Calculated properties

DFT-LDA predicts that TaNi2S3 [P21/m] (remark: doubtful: it includes the strain energy of another functional's geometry) has an enthalpy of formation of -0.81 eV/atom.